Simulation summary

Formula; Symmetry; Functional; Remark; Result
lenaite (silver iron disulfide); -; r2SCAN and HSE06; signs depend on the cell's orientation; "piezoelectric stress coefficient (e14) 0.17 C/m²; piezoelectric stress coefficient (e36) 0.14 C/m²"
ZnMnSn2O6; R3; r2SCAN+U and HSE06; signs depend on the cell's orientation; "piezoelectric stress coefficient (e11) 0.06 C/m²; piezoelectric stress coefficient (e14) 0.09 C/m²; piezoelectric stress coefficient (e15) 0.16 C/m²; piezoelectric stress coefficient (e22) 0.06 C/m²; piezoelectric stress coefficient (e31) 0.41 C/m²; piezoelectric stress coefficient (e33) 0.57 C/m²"
In₄P₆N₁₂S; Cm; r²SCAN; signs depend on the cell's orientation; "piezoelectric stress coefficient (e31) -0.27 C/m²; piezoelectric stress coefficient (e32) -0.48 C/m²; piezoelectric stress coefficient (e33) -0.06 C/m²; piezoelectric stress coefficient (e35) 0.39 C/m²"
NbTa₉O₂₅; I4̄; r²SCAN; signs depend on the cell's orientation; "piezoelectric stress coefficient (e14) -0.01 C/m²; piezoelectric stress coefficient (e15) -0.09 C/m²; piezoelectric stress coefficient (e31) -0.05 C/m²; piezoelectric stress coefficient (e36) -0.09 C/m²"
MnZn₄Se₄S; Imm2; r2SCAN and PBEsol+U; signs depend on the cell's orientation; "piezoelectric stress coefficient (e15) 0.04 C/m²; piezoelectric stress coefficient (e24) -0.07 C/m²; piezoelectric stress coefficient (e31) 0.04 C/m²; piezoelectric stress coefficient (e32) -0.03 C/m²; piezoelectric stress coefficient (e33) 0.00 C/m²"
GaCdCuS₃; Cm; r²SCAN; signs depend on the cell's orientation; "piezoelectric stress coefficient (e11) 0.31 C/m²; piezoelectric stress coefficient (e12) -0.13 C/m²; piezoelectric stress coefficient (e13) -0.13 C/m²; piezoelectric stress coefficient (e15) -0.07 C/m²; piezoelectric stress coefficient (e24) 0.15 C/m²; piezoelectric stress coefficient (e26) -0.13 C/m²"
aluminium orthophosphate (AlPO₄); P2₁; r²SCAN; signs depend on the cell's orientation; "piezoelectric stress coefficient (e14) -0.10 C/m²; piezoelectric stress coefficient (e16) -0.04 C/m²; piezoelectric stress coefficient (e21) -0.08 C/m²; piezoelectric stress coefficient (e22) 0.13 C/m²; piezoelectric stress coefficient (e23) -0.09 C/m²; piezoelectric stress coefficient (e25) 0.06 C/m²"
magnesium monosulfide (MgS); R3m; r²SCAN; signs depend on the cell's orientation; "piezoelectric stress coefficient (e15) 0.18 C/m²; piezoelectric stress coefficient (e22) 0.13 C/m²; piezoelectric stress coefficient (e31) 0.21 C/m²; piezoelectric stress coefficient (e33) -0.47 C/m²"
manganese gallium sulfide (MnGa₂S₄); I4̄; r2SCAN and HSE06; signs depend on the cell's orientation; "piezoelectric stress coefficient (e14) -0.10 C/m²; piezoelectric stress coefficient (e15) 0.00 C/m²; piezoelectric stress coefficient (e31) -0.03 C/m²; piezoelectric stress coefficient (e36) -0.19 C/m²"
WFeZn₂O₆; P1; r2SCAN+U and HSE06; signs depend on the cell's orientation; "piezoelectric stress coefficient (e21) 0.18 C/m²; piezoelectric stress coefficient (e22) 0.05 C/m²; piezoelectric stress coefficient (e23) 0.13 C/m²; piezoelectric stress coefficient (e24) 0.40 C/m²; piezoelectric stress coefficient (e25) 0.01 C/m²; piezoelectric stress coefficient (e26) 0.25 C/m²"
Cu2HgSiTe3S; Cm; r2SCAN+rVV10 and r2SCAN; signs depend on the cell's orientation; "piezoelectric stress coefficient (e31) 0.25 C/m²; piezoelectric stress coefficient (e32) 0.10 C/m²; piezoelectric stress coefficient (e33) 0.08 C/m²; piezoelectric stress coefficient (e35) 0.00 C/m²"
BiTlP₂S₆; P2₁; r²SCAN; signs depend on the cell's orientation; "piezoelectric stress coefficient (e14) -0.09 C/m²; piezoelectric stress coefficient (e16) 0.45 C/m²; piezoelectric stress coefficient (e21) 0.65 C/m²; piezoelectric stress coefficient (e22) 1.13 C/m²; piezoelectric stress coefficient (e23) 0.21 C/m²; piezoelectric stress coefficient (e25) -0.03 C/m²"
RhSi₃P₃; P2₁; r²SCAN; signs depend on the cell's orientation; "piezoelectric stress coefficient (e14) -0.03 C/m²; piezoelectric stress coefficient (e16) 0.00 C/m²; piezoelectric stress coefficient (e21) 0.09 C/m²; piezoelectric stress coefficient (e22) -0.01 C/m²; piezoelectric stress coefficient (e23) -0.01 C/m²; piezoelectric stress coefficient (e25) 0.03 C/m²"
BeLiKF₄; P6₃; r²SCAN; signs depend on the cell's orientation; "piezoelectric stress coefficient (e14) 0.03 C/m²; piezoelectric stress coefficient (e15) 0.06 C/m²; piezoelectric stress coefficient (e31) 0.06 C/m²; piezoelectric stress coefficient (e33) -0.21 C/m²"
HgAsP; R3m; r2SCAN+rVV10 and r2SCAN; signs depend on the cell's orientation; "piezoelectric stress coefficient (e15) -0.16 C/m²; piezoelectric stress coefficient (e22) 0.00 C/m²; piezoelectric stress coefficient (e31) 0.06 C/m²; piezoelectric stress coefficient (e33) -0.22 C/m²"
AgZn₃C₄O₁₂; C2; r2SCAN and HSE06; signs depend on the cell's orientation; "piezoelectric stress coefficient (e34) 0.19 C/m²; piezoelectric stress coefficient (e36) -0.13 C/m²"
GaSiAsTe; P3m1; r2SCAN+rVV10 and r2SCAN; signs depend on the cell's orientation; "piezoelectric stress coefficient (e15) 0.07 C/m²; piezoelectric stress coefficient (e22) -0.08 C/m²; piezoelectric stress coefficient (e31) 0.09 C/m²; piezoelectric stress coefficient (e33) 0.05 C/m²"
ZnCr2VO6; P1; r2SCAN+U and HSE06; signs depend on the cell's orientation; "piezoelectric stress coefficient (e21) -0.27 C/m²; piezoelectric stress coefficient (e22) 0.63 C/m²; piezoelectric stress coefficient (e23) -0.02 C/m²; piezoelectric stress coefficient (e24) -0.62 C/m²; piezoelectric stress coefficient (e25) 0.01 C/m²; piezoelectric stress coefficient (e26) -0.30 C/m²"
AlInAs₂; R3m; r2SCAN+rVV10 and r2SCAN; signs depend on the cell's orientation; "piezoelectric stress coefficient (e15) 0.04 C/m²; piezoelectric stress coefficient (e22) 0.04 C/m²; piezoelectric stress coefficient (e31) 0.01 C/m²; piezoelectric stress coefficient (e33) -0.01 C/m²"
MgFeV(P2O7)2; P1; r2SCAN+U and HSE06; signs depend on the cell's orientation; "piezoelectric stress coefficient (e11) -0.09 C/m²; piezoelectric stress coefficient (e12) -0.05 C/m²; piezoelectric stress coefficient (e13) 0.04 C/m²; piezoelectric stress coefficient (e14) 0.12 C/m²; piezoelectric stress coefficient (e15) -0.01 C/m²; piezoelectric stress coefficient (e16) -0.02 C/m²"
Sn₂FeLa₆S₁₄; P3; r2SCAN and HSE06; signs depend on the cell's orientation; "piezoelectric stress coefficient (e11) 0.01 C/m²; piezoelectric stress coefficient (e14) -0.02 C/m²; piezoelectric stress coefficient (e15) 0.10 C/m²; piezoelectric stress coefficient (e22) 0.03 C/m²; piezoelectric stress coefficient (e31) 0.55 C/m²; piezoelectric stress coefficient (e33) -1.33 C/m²"
AlZnAsSe; R3m; r²SCAN; signs depend on the cell's orientation; "piezoelectric stress coefficient (e15) 0.05 C/m²; piezoelectric stress coefficient (e22) 0.05 C/m²; piezoelectric stress coefficient (e31) 0.09 C/m²; piezoelectric stress coefficient (e33) 0.07 C/m²"
Ca2SiB2O7; P-421m; r²SCAN; signs depend on the cell's orientation; "piezoelectric stress coefficient (e14) 0.16 C/m²; piezoelectric stress coefficient (e36) 0.15 C/m²"
thallous nitrite (TlNO₂); P3₁21; r²SCAN; signs depend on the cell's orientation; "piezoelectric stress coefficient (e11) -0.14 C/m²; piezoelectric stress coefficient (e14) 0.06 C/m²"